Calculations on CoCr2Ti3P6O24 (No. 1) with r2SCAN+U yield a hole effective mass along a direction 5° from [101] of 5.0 mₑ and a hole effective mass along a direction 4° from [10−1] of 44 mₑ.
With r2SCAN+rVV10, we obtain for Gd2PoS2 (P-3m1) an electron effective mass of 1.00 mₑ.
With HSE06 with spin–orbit coupling, we obtain for hexagonal GeSb2Te4 a minimum electron effective mass m*e,min over all directions of 0.069 mₑ, a largest eigenvalue of the electron effective-mass tensor of 1.0 mₑ, a DOS effective mass md* of the conduction band of 0.14 mₑ, an effective conduction band density of states (300 K) of 1.3e+18 per cm³, a hole effective mass of 0.086 mₑ and an effective mass of holes mh along the lowest-mass direction of 0.060 mₑ.
With r2SCAN+rVV10 shifted to the HSE06 gap, we obtain for C20H14ClNO2 (No. 2) a threshold energy for direct absorption of 1 per micrometer of 3.06 eV, a calculated E_onset − Eg of 0.07 eV, a threshold energy for direct absorption of 10 per micrometer of 3.21 eV, an α_direct at λ = 589 nm of 0.00 per μm and a η_max of an ideal 0.5 μm thick solar cell (direct transitions only) of 3.9 %.
Calculations on AuAgCuPd (No. 99) with DFT (r2SCAN) yield a Cu NQCC (absolute value) of 1.71 MHz, a highest ν_NQR(Cu) of 0.855 MHz, a Vzz at the Ag nucleus of -1.77 ×10²¹ V/m² and an EFG asymmetry parameter η at the Ag site of 0.00.
Calculations on AmO2(IO3)2 (P21/c) with r2SCAN+rVV10 yield a convex hull distance ΔE_hull of 16 meV/atom, a cohesive energy (E_coh) of 3.64 eV/atom, a mass density of 6.06 g/cm3 and a spin-orbit-corrected formation energy per atom of -1.099 eV/atom.
Calculations on Ba2GeO4 (No. 33) with r2SCAN shifted to the HSE06 gap yield a refractive index extrapolated to infinite wavelength of 1.83, an ε∞ of 3.34, a real refractive index (589 nm) of 1.85, an optical anisotropy Δn in the long-wavelength limit of 0.034, a birefringence at a wavelength of 589 nm of 0.036 and a constringence of 46. Experimentally, Ba2GeO4 (orthorhombic, Pnma) has a refractive index of 1.87 (at 589 nm, greatest principal value).
Calculations on Ga4AgTe7 (No. 31) with r2SCAN+rVV10 yield an a-axis electron effective mass of 0.24 mₑ, a conduction-band effective mass along c of 6.1 mₑ and a b-axis electron effective mass of 17 mₑ.
With r2SCAN+rVV10, we obtain for AmNaRb2I6 (No. 166) a magnetic moment per atom of 0.60 μ_B/atom.
Calculations on Cu3P4O14 (No. 14) with DFT (r2SCAN) yield an elastic constant C46 of 1.5 GPa.
With DFT (r2SCAN), we obtain for PdIrCa2N (No. 123) an average Bader charge of Ca of 1.41 e, an average Bader charge of Ir of -0.29 e, an average Bader charge of Pd of -1.16 e and an average Bader charge of N of -1.36 e.
Calculations on AuNi4Sc5 (No. 123) with DFT (r2SCAN) yield a reflectance at 450 nm of 35 %, a reflectance at 550 nm of 32 %, a reflectance at 633 nm of 39 % and a reflectance at 650 nm of 42 %.
With hybrid DFT (HSE06), we obtain for Ni2UO10P2 (No. 12) a calculated smallest direct gap of 3.34 eV and a calculated SOC-corrected band gap of 3.17 eV.
With DFT (r2SCAN), we obtain for LaYNi (P21/m) a real relative permittivity (n² − k²) at 633 nm of -1.3 and an imaginary part of the relative permittivity at 633 nm of 18.
With DFT (r2SCAN), we obtain for Al2AuPt (No. 99) an Im ε_inter at ħω = 0.5 eV of 4.1, an Im ε_inter at ħω = 0.75 eV of 9.4, an Im ε_inter at ħω = 1 eV of 13, an Im ε_inter at ħω = 1.25 eV of 14, an Im ε_inter at ħω = 1.5 eV of 15 and an Im ε_inter at ħω = 2 eV of 22.
Calculations on Zn3P2O8 (No. 2) with DFT (r2SCAN) yield a DOS effective mass md* of the conduction band of 0.44 mₑ, an effective conduction band density of states (300 K) of 7.3e+18 per cm³, an energy of the next conduction band above the lowest one of 2.86 eV, a hole effective mass of 1.9 mₑ, an effective hole mass for density of states calculations of 3.0 mₑ and a Nv at room temperature of 1.3e+20 per cm³.